Computed values

Calculations on PbPo (Fm-3m) with DFT-PBEsol yield a theoretical widest gap in the density of states around EF of 0.257 eV and a theoretical gap between the highest occupied and lowest unoccupied levels of 0.257 eV.
Calculations on neutral antisite Ga on the Al sublattice (Ga(Al)) (site 5 of 5) in Al5GaP2As4 (P3m1) (48 atoms/cell) with HLE16 yield a theoretical widest gap in the density of states around EF of 1.995 eV and a theoretical gap between the highest occupied and lowest unoccupied levels of 1.995 eV.